Computed values

Ge2SiC (#156), neutral V_Ge defect (next to 3 Ge and 1 Si), calculated in a cell of 32 atoms by GGA-PBEsol → average outward movement of the atoms coordinating the defect site -0.451 Å, maximum displacement of a host atom from its unrelaxed position 0.485 Å
ordered In0.4Al0.6P0.4As0.6 (#8), neutral Al_As defect (next to 3 Al and 1 In), calculated in a cell of 30 atoms by LDA → average outward movement of the atoms coordinating the defect site 0.065 Å, maximum displacement of a host atom from its unrelaxed position 0.090 Å
hafnium titanium iridium silicide Hf4Ti3IrSi8 (#6), neutral V_Si defect (site 6 of 8), calculated in a cell of 32 atoms by r²SCAN → average outward movement of the atoms coordinating the defect site 0.031 Å, maximum displacement of a host atom from its unrelaxed position 0.286 Å
arsenic triselenide (#12), neutral V_Se defect (site 1 of 3), calculated in a cell of 30 atoms by r2SCAN+D3(BJ) → average outward movement of the atoms coordinating the defect site -0.160 Å, maximum displacement of a host atom from its unrelaxed position 0.630 Å
ordered CuIn0.5Al0.5Se2 (#82), neutral V_In defect, calculated in a cell of 32 atoms by GGA-PBEsol → average outward movement of the atoms coordinating the defect site -0.217 Å, maximum displacement of a host atom from its unrelaxed position 0.221 Å
B1 hafnium carbide, neutral V_C defect, calculated in a cell of 32 atoms by GGA-PBEsol → average outward movement of the atoms coordinating the defect site 0.075 Å, maximum displacement of a host atom from its unrelaxed position 0.075 Å
Ru2IrCuAl4 (Pmmm), neutral Al vacancy (next to 4 Cu and 4 Ru), 32-atom cell by GGA-PBE → average outward movement of the atoms coordinating the defect site -0.086 Å, maximum displacement of a host atom from its unrelaxed position 0.146 Å
4H-Ge (P63/mmc), neutral Ge vacancy (site 1 of 2), 72-atom cell by GGA-PBEsol → average outward movement of the atoms coordinating the defect site -0.425 Å, maximum displacement of a host atom from its unrelaxed position 0.511 Å